Calculated properties

| compound | symmetry | case | functional | remark | result |
|---|---|---|---|---|---|
| ordered Hf0.5Zr0.5O2 | Pc | Sr_Hf–V_O, polar orthorhombic phase, Hf and Zr in alternate (001) planes, charge +1, spin 1/2, on the O site with 2 Hf and 1 Zr at a mean 2.11 Å, about C1 symmetry, nucleus: Zr with 7 O at 2.06 to 2.29 Å, 2.09 Å from the atom with the most spin | r2SCAN on HSE06 geometries | this charge is never the stable one | quadrupole interaction constant eQV_zz/h for zirconium-91 28.8 MHz; integrated spin magnetization in the atom's Voronoi volume -0.013 electrons |
| monoclinic O2Zr | P21/c | Al_Zr–Hf_Zr, charge 0, spin 1/2, about C1 symmetry, nucleus: Zr with 7 O at 2.03 to 2.33 Å, 2.33 Å from the atom with the most spin | hybrid DFT (HSE06) | a lower, rearranged state exists | quadrupole interaction constant eQV_zz/h for zirconium-91 -35.6 MHz; η 0.84; integrated spin magnetization in the atom's Voronoi volume -0.010 electrons; site-projected net spin of s character (PAW sphere) -0.002 electrons; p-orbital spin population in the atom's PAW sphere -0.001 electrons; atomic d spin population ρd (PAW sphere) -0.007 electrons |
| hexagonal La2O3 | P-3m1 | F_O–Zr_La, charge -1, spin 1/2, on the O site with 6 La at a mean 2.73 Å, about C1 symmetry, nucleus: Zr with 5 O at 2.05 to 2.20 Å, part of the defect, 4.22 Å from the atom with the most spin | DD-PBE0 on HSE06 geometries | the cell is far too small for this state | quadrupole interaction constant eQV_zz/h for zirconium-91 -70.8 MHz; integrated spin magnetization in the atom's Voronoi volume 0.001 electrons |
| cubic Y2O3 | Ia-3 | Ca on Y's site next to Zr on Y's site, charge -1, spin 1/2, on the Y site with 6 O at a mean 2.28 Å and the Y site with 6 O at a mean 2.28 Å, about C1 symmetry, nucleus: Zr with 6 O at 2.14 to 2.29 Å, part of the defect and with the most spin | DD-PBE0 on HSE06 geometries | not checked against measurements | quadrupole interaction constant eQV_zz/h for zirconium-91 -24.7 MHz |
| O4SiZr | I41/amd | Al_Si–V_O, charge +2, spin 1/2, about C1 symmetry, nucleus: Zr with 8 O at 2.10 to 2.28 Å, 2.24 Å from the atom with the most spin | DD-PBE0 on HSE06 geometries | - | quadrupole interaction constant eQV_zz/h for zirconium-91 10.3 MHz; integrated spin magnetization in the atom's Voronoi volume -0.011 electrons |
| alpha-Al2O3 | R-3c | Zn on Al's site next to Zr on Al's site, charge +1, spin 1/2, about C1 symmetry, nucleus: Zr with 6 O at 1.96 to 2.19 Å, part of the defect, 4.28 Å from the atom with the most spin | DD-PBE0 on HSE06 geometries | - | quadrupole interaction constant eQV_zz/h for zirconium-91 -32.9 MHz; integrated spin magnetization in the atom's Voronoi volume -0.001 electrons |
| wurtzite AlN | - | B_Al–Zr_Al, charge -1, spin 1, about Cs symmetry, nucleus: Zr with 5 N at 2.13 to 2.60 Å, part of the defect and with the most spin | PBEsol on HSE06 geometries | not checked against measurements; sensitive to the k-mesh | quadrupole interaction constant eQV_zz/h for zirconium-91 21.9 MHz |